Computed values

Crystal; Space group; Case; Theory; Surface energy per unit area [J/m²]
intermetallic LaPtAl(001) surface; Pnma; thickness t = 15.6 Å; PET-OMAD-S (machine-learned potential); 1.29
ZrNbSb; Pnma; (100) surface, 14.7 Å film; DFT (PBEsol); 2.30